Computed values

## magnesium scandium zirconium sulfide MgScZrS4 [Imma, #74]
r²SCAN results
N(EF): 0.37 per eV per atom

## Ag5AtF4 [C2/m, #12]
r²SCAN results
real permittivity ε′ at 633 nm: 6.6
Im(ε) at 633 nm: 1.8

## intermetallic Ni13Ga9 [C2/m, #12]
r²SCAN results
44 component of the elastic stiffness tensor in Voigt notation: 80.8 GPa
55 component of the elastic stiffness tensor in Voigt notation: 56.0 GPa
66 component of the elastic stiffness tensor in Voigt notation: 65.7 GPa
15 component of the elastic stiffness tensor in Voigt notation: 6.7 GPa
25 component of the elastic stiffness tensor in Voigt notation: 14.6 GPa
35 component of the elastic stiffness tensor in Voigt notation: -19.4 GPa

## intermetallic VNi5Pt6 [Cmmm, #65]
r²SCAN results
net magnetic moment μ: 0.37 μB per atom

## Li5CrO4 [P2/m]
r2SCAN+U results
electron effective mass: 7.40 m_0

## ordered Rb0.75Li0.25Pb [Cmcm, #63]
r²SCAN results
shortest Li–Pb distance: 2.97 angstrom
nearest-neighbour spacing d(Pb–Pb): 3.05 angstrom
shortest Rb–Pb distance: 3.67 angstrom

## strontium lanthanum indium selenide Sr2LaInSe5 [Cmc21, #36]
r2SCAN+rVV10 results
electron effective mass: 0.27 m_0

## Sc5Ru3 [P4/mmm], 99Ru Mössbauer spectrum
r²SCAN results
average Mössbauer isomer shift (IS) referenced to ruthenium metal: -0.05 mm/s